{"formula": "am-InGaZnO4", "case": "In atom (bonded to 5 O; to 4 O without the defect; 3.04 Å from the defect) at an O vacancy holding one H (charge +1; as H on metal; the missing O was bonded to 2 In and 1 Ga; nearest metals Ga at 1.8 Å, In at 2.2 Å, In at 3.0 Å, Ga at 3.7 Å and Ga at 3.7 Å)", "xc": "HSE06 on r²SCAN geometries", "remark": "such values missed their lab check, which had only other elements; a learned potential made the glass", "¹¹⁵In C_Q [MHz]": 277}